{"compound": "Gd3Al4CmO12", "space_group": "#6", "method": "r2SCAN", "electron density-of-states effective mass [m_0]": 32, "CB effective density of states at 300 K [cm^-3]": 4.5e+21, "energy offset of the next same-spin conduction band [eV]": 0.00, "absolute energy difference between the majority- and minority-spin conduction band edges [eV]": 0.05, "mh* [m_0]": 5.6, "hole DOS effective mass [m_0]": 5.5}
{"compound": "SnCu3SeS3", "space_group": "#8", "method": "r2SCAN", "CIELAB lightness L*": 54, "CIE 1976 a* coordinate": 2, "CIELAB b*": 1, "colour coordinate C* (CIELAB)": 2}
{"compound": "AlPt9Mn2", "space_group": "#123", "method": "r2SCAN", "logarithmic derivative of the magnetic moment with respect to volume": 0.48, "bulk modulus of elasticity [GPa]": 233}
{"compound": "Ni2Ca2Si", "space_group": "#71", "method": "r2SCAN", "n(Ni 3d) per atom summed over filled states": 9.0, "centre of gravity of the occupied Ni 3d states with respect to the Fermi energy [eV]": -1.81, "n(Si 3p) per atom summed over filled states": 3.6, "centre of gravity of the occupied Si 3p states with respect to the Fermi energy [eV]": -3.13}
{"compound": "NiAs-type platinum monobismuthide", "space_group": "#194", "method": "r2SCAN", "Fermi-level density of states [per eV per atom]": 0.44}
{"compound": "Rb2AsCl3F2", "space_group": "P-1", "method": "r²SCAN+rVV10 shifted to the HSE06 gap", "direct absorption onset at α = 1 μm⁻¹ [eV]": 4.51, "theoretical energy difference ΔE (absorption onset minus band gap) [eV]": 0.19, "direct absorption onset at α = 10 μm⁻¹ [eV]": 4.52, "direct-transition absorption coefficient α(589 nm) [per μm]": 0.00, "ideal PCE at 0.5 μm absorber thickness (direct transitions only) [%]": 0.0}
{"compound": "La4Cu3O4S4", "space_group": "I-42m", "method": "r2SCAN", "ε2 at 0.5 eV excluding the intraband (Drude) term": 0.14, "ε2 at 0.75 eV excluding the intraband (Drude) term": 0.04, "ε2 at 1 eV excluding the intraband (Drude) term": 0.29, "ε2 at 1.25 eV excluding the intraband (Drude) term": 0.39, "ε2 at 1.5 eV excluding the intraband (Drude) term": 0.48, "ε2 at 2 eV excluding the intraband (Drude) term": 0.98}
{"compound": "BaPt2BiSb", "space_group": "P21/m", "method": "r²SCAN+rVV10", "plasma frequency ωp [eV]": 3.95, "Fermi velocity vF (rms) [×10⁵ m/s]": 5.55, "interconnect figure of merit ρλ [×10⁻¹⁶ Ω m²]": 18.7, "minimum plasma energy ħω_p [eV]": 2.64, "ωp,max [eV]": 4.51, "resistivity × MFP along the best axis [×10⁻¹⁶ Ω m²]": 14.6}
{"compound": "Ni4Ca3Si4", "space_group": "#71", "method": "r2SCAN", "bulk elastic modulus [GPa]": 98}
{"compound": "LaMg5Pt2", "space_group": "Immm", "method": "r2SCAN", "remark": "metallic, and in good metals electrons carry most of the heat", "Pugh's ductility index (B/G)": 2.44, "longitudinal acoustic velocity [km s⁻¹]": 4.06, "transverse sound velocity [km s⁻¹]": 2.09, "mean acoustic wave velocity [km s⁻¹]": 2.34, "Debye temperature TD [K]": 249, "κ_min [W m-1 K-1]": 0.59}
{"compound": "Rb3K(O2)3", "space_group": "C2/c", "method": "r2SCAN", "Fermi-level density of states [per eV per atom]": 0.56}
{"compound": "RbCrP2O5S2", "space_group": "C2", "method": "r2SCAN", "hole effective mass along [010] [m_0]": 2.3, "mh* (5° from a*) [m_0]": 5.5, "effective mass of holes at 5° to the c-axis [m_0]": 32}